crystal	case	method	remark	result
AlN	point defect Ta_i, charge +5, no free-carrier scattering, 1e20 defects/cm³, averaged over directions	PBEsol (partly with r²SCAN force constants) + T-matrix and Boltzmann transport	the same calculation in r2SCAN missed its lab check on dopants that give free carriers; the defect's scattering is probably a little low	lattice contribution to the thermal conductivity at 200 K 79.3 W m-1 K-1; lattice contribution to the thermal conductivity at 400 K 55.8 W m-1 K-1; lattice contribution to the thermal conductivity at 600 K 45.2 W m-1 K-1
aqueous cleavage of the Si-O bond of Si(OH)-O at a corner of the prism Si6O9, on the edge between its two triangles, whose other corners bear H (a cluster model of SiO2) by H3PO4	3 further explicit waters, etchant at 1 mol/L, an alternative to the lowest path found, associative path	LC-ωPBE-D3(BJ)/SMD//B3LYP-D4	this method missed its lab check	Gibbs free energy of activation ΔG‡ at 25 °C for the greatest climb from the reactants or any previously reached minimum 82.9 kJ/mol